r²SCAN gives the (110) surface of Nb5Sb4 in I4/m (remark: on (110), next to Nb) a NH3 dissociation barrier relative to the adsorbed molecule at the r2SCAN level of 1.80 eV, a dissociative adsorption barrier of gas-phase NH3 (r2SCAN) of 0.74 eV, a DFT-r2SCAN energy of side-by-side NH3 dissociation products of -0.31 eV and a r²SCAN transition state energy for dissociative chemisorption of NH3 of 0.743 eV.

r²SCAN gives a (101)-oriented surface of TiPdSi in No. 62 a work function of 4.04 eV.